Calculated properties

compound & case & theory & remark & energy of the heaped or upright form less the flat-lying form [eV] \\
\hline
clean α-MoO₃(010) surface with an adsorbed Cu_5 cluster & not reacted with the substrate & GGA-PBEsol & the same calculation in r2SCAN+rVV10 missed its lab check; may include a change of the surface itself; an atom lies within the surface & -0.20 \\
Ni5 cluster adsorbed on monolayer WS₂ & not reacted with the substrate & GGA-PBEsol & the same calculation in r2SCAN+rVV10 missed its lab check & 0.56 \\
4-atom Ru cluster on bare β-Si₃N₄(0001) & not reacted with the substrate & rev-vdW-DF2 & the same calculation in r2SCAN+rVV10 missed its lab check; the surface is metastable, as it has a lower form & 0.79 \\
GaN(101̄0)-supported Mn_6 cluster (bare support) & not reacted with the substrate & HSE06+D3(BJ)//r2SCAN+rVV10 & the same calculation in r2SCAN+rVV10 missed its lab check; a larger cell may hold a lower, longer shape; the flat form isn't level & 0.36 \\
TiC(100)-supported Au_2 cluster (bare support) & not reacted with the substrate & RPBE & the same calculation in r2SCAN+rVV10 missed its lab check & -0.37 \\
a 6-atom Mo cluster on Al(111) & unreacted with the surface & GGA-PBEsol & the same calculation in r2SCAN+rVV10 missed its lab check; rests on an intact structure that is metastable against reacting with the surface & -0.51 \\
a 3-atom Co cluster on monolayer h-BN & unreacted with the surface & rev-vdW-DF2 & the same calculation in r2SCAN+rVV10 missed its lab check & -0.30 \\
6-atom gold cluster on the (111) surface of rhodium & not reacted with the substrate & GGA-PBEsol & the same calculation in r2SCAN+rVV10 missed its lab check; a larger cell may hold a lower, longer shape & 0.61 \\
6-atom copper cluster on the (0001) surface of ruthenium & not reacted with the substrate & r2SCAN+rVV10 & this method missed its lab check & 1.06 \\
4-atom copper cluster adsorbed on the α-cristobalite SiO₂(101) surface bearing 2.4 trimethylsiloxy and 2.4 OH groups per nm² & not reacted with the substrate & GGA-PBEsol & the same calculation in r2SCAN+rVV10 missed its lab check; may include a change of the surface itself; an atom lies within the surface; the flat form isn't level & -0.33 \\
a 5-atom Cu cluster on bare TiN(111), ending in Ti & unreacted with the surface & RPBE & the same calculation in r2SCAN+rVV10 missed its lab check; a larger cell may hold a lower, longer shape; the program warned about an electronic state; the slab's magnetism may be an artefact & 1.04 \\
AlN(101̄0)-supported Mn_4 cluster (bare support) & not reacted with the substrate & r2SCAN+rVV10 & this method missed its lab check; its magnetic state differs between methods; the flat form isn't level & 0.82 \\
Rh_6 supported on hydroxylated α-Al₂O₃ (0001) with 15.3 bridging OH/nm² & not reacted with the substrate & GGA-PBEsol & the same calculation in r2SCAN+rVV10 missed its lab check; the flat form isn't level & -2.74 \\
a 6-atom W cluster on bare β-Mo2N(001) & unreacted with the surface & RPBE & the same calculation in r2SCAN+rVV10 missed its lab check; rests on an intact structure that is metastable against reacting with the surface & -0.23 \\
a 3-atom Cu cluster on monolayer MoS2 & unreacted with the surface & rev-vdW-DF2 & the same calculation in r2SCAN+rVV10 missed its lab check & -0.19 \\
cluster of 2 copper atoms on the (100) face of silicon (2×1 reconstruction), with one OH and one H coadsorbed on every dimer and all OH lined up on one side of the row & not reacted with the substrate & GGA-PBEsol & the same calculation in r2SCAN+rVV10 missed its lab check; an atom lies within the surface & 0.14 \\